Computed values

α-quartz silicon dioxide, ($\mathrm{C_{Si}}$–$\mathrm{Cu_{i}}$) defect complex, charge +1, C2 symmetry, atom: the defect's C, with 4 O as neighbours
functional: DFT (r2SCAN)
remark: the structure may be metastable in r2SCAN
largest principal self-force constant with all other atoms frozen: 47.1 eV/Å²
self-force constant along the middle principal axis with the rest of the lattice frozen: 38.2 eV/Å²
minimum principal value of the onsite force-constant tensor Φ$_{ii}$ (all other atoms clamped): 30.8 eV/Å²

4H-carborundum, $\mathrm{F_{i}}$, 4H polytype, charge +1, Cs symmetry, atom: the defect's F, with 1 C and 1 Si as neighbours
functional: DFT (r2SCAN)
largest principal self-force constant with all other atoms frozen: 39.5 eV/Å²
self-force constant along the middle principal axis with the rest of the lattice frozen: 6.40 eV/Å²
minimum principal value of the onsite force-constant tensor Φ$_{ii}$ (all other atoms clamped): 1.76 eV/Å²

diamond cubic elemental silicon in Fd-3m, #227, ($\mathrm{C_{Si}}$–$\mathrm{N_{i}}$) defect complex, charge -1, Cs symmetry, atom: the defect's C, with 4 Si as neighbours
functional: DFT (r2SCAN)
largest principal self-force constant with all other atoms frozen: 19.8 eV/Å²
self-force constant along the middle principal axis with the rest of the lattice frozen: 14.2 eV/Å²
minimum principal value of the onsite force-constant tensor Φ$_{ii}$ (all other atoms clamped): 12.5 eV/Å²

beta-trisilicon tetranitride in P6$_3$/m, #176, ($\mathrm{C_{Si}}$–$\mathrm{P_{Si}}$) defect complex, charge 0, C1 symmetry, atom: the defect's C, with 3 N as neighbours
functional: DFT (r2SCAN)
largest principal self-force constant with all other atoms frozen: 36.7 eV/Å²
self-force constant along the middle principal axis with the rest of the lattice frozen: 34.3 eV/Å²
minimum principal value of the onsite force-constant tensor Φ$_{ii}$ (all other atoms clamped): 6.81 eV/Å²